Calculated properties

Meep, on r2SCAN gives Nd2Pd3Pb5 in Cmc21 a wire-grid extinction ratio at 365 nm of 26.4 dB and a wire-grid transmittance at 365 nm of 67 %.
Meep, on PBEsol gives Y2AlGe3 in Pnma (gap: HSE06, wavelength: 365, period: 100, width: 30, height: 150) a wire-grid extinction ratio at 365 nm of 36.2 dB and a wire-grid transmittance at 365 nm of 66 %.
Meep, on r2SCAN predicts that TiNb2C3 in P-3m1 has a wire-grid extinction ratio at 365 nm of 55.0 dB and a wire-grid transmittance at 365 nm of 59 %.
an index that was given by hand predicts that MnB4 in Pnnm (gap: HSE06, wavelength: 365, period: 100, width: 30, height: 150) (remark: with an index that was given by hand) has a wire-grid extinction ratio at 365 nm of 32.3 dB, a wire-grid transmittance at 365 nm of 64 %, a film's refractive index n at 365 nm of 3.30 and a film's extinction coefficient k at 365 nm of 1.97.
Meep, on r2SCAN with the gap of HSE06 gives Cd6SnO8 in Fm-3m a wire-grid extinction ratio at 365 nm of 3.8 dB and a wire-grid transmittance at 365 nm of 87 %.
Meep, on r2SCAN gives LiGdSn2 in P4/mmm a wire-grid extinction ratio at 365 nm of 23.4 dB and a wire-grid transmittance at 365 nm of 65 %.
Meep, on r2SCAN with the gap of HSE06 predicts that Ca2LaRuO6 in Pc has a wire-grid extinction ratio at 365 nm of 3.5 dB and a wire-grid transmittance at 365 nm of 88 %.
Meep, on r2SCAN predicts that SmScSi in I4/mmm has a wire-grid extinction ratio at 365 nm of 22.1 dB and a wire-grid transmittance at 365 nm of 65 %.
Meep, on PBEsol gives BaLaBi in I4/mmm (gap: HSE06, wavelength: 365, period: 100, width: 30, height: 150) a wire-grid extinction ratio at 365 nm of 25.5 dB and a wire-grid transmittance at 365 nm of 65 %.
Meep, on r2SCAN with the gap of HSE06 predicts that trirutile NiTa2O6 has a wire-grid extinction ratio at 365 nm of 0.1 dB and a wire-grid transmittance at 365 nm of 96 %.
Meep, on PBEsol predicts that ScNbGe in P4/nmm (gap: HSE06, wavelength: 365, period: 100, width: 30, height: 150) has a wire-grid extinction ratio at 365 nm of 28.5 dB and a wire-grid transmittance at 365 nm of 67 %.
Meep, on r2SCAN gives Fe7Al3 in C2/m a wire-grid extinction ratio at 365 nm of 24.9 dB and a wire-grid transmittance at 365 nm of 66 %.
Meep, on r2SCAN gives Bi5Zr2O12 in C2/m a wire-grid extinction ratio at 365 nm of 4.3 dB and a wire-grid transmittance at 365 nm of 88 %.
Meep, on r2SCAN+U with the gap of HSE06 predicts that TiV15O24 in P1 has a wire-grid extinction ratio at 365 nm of 4.4 dB and a wire-grid transmittance at 365 nm of 83 %.
Meep, on r2SCAN gives ZrPd2 in I4/mmm a wire-grid extinction ratio at 365 nm of 48.7 dB and a wire-grid transmittance at 365 nm of 60 %.
Meep, on r2SCAN predicts that ZrTa2N in I4/mmm has a wire-grid extinction ratio at 365 nm of 28.5 dB and a wire-grid transmittance at 365 nm of 65 %.